Simulation summary

Compound & Symmetry & Method & 44 component of the elastic stiffness tensor in Voigt notation [GPa] & 55 component of the elastic stiffness tensor in Voigt notation [GPa] & 66 component of the elastic stiffness tensor in Voigt notation [GPa] & 15 component of the elastic stiffness tensor in Voigt notation [GPa] & 25 component of the elastic stiffness tensor in Voigt notation [GPa] & 35 component of the elastic stiffness tensor in Voigt notation [GPa] \\
\hline
La2Rh2Zn3 & C2/m & r²SCAN & 56.1 & 42.7 & 16.8 & -1.7 & 1.8 & 14.7 \\
Y4SnTe4 & C2/m & r2SCAN+rVV10 & 24.8 & 26.4 & 38.3 & -1.5 & -6.2 & 17.2 \\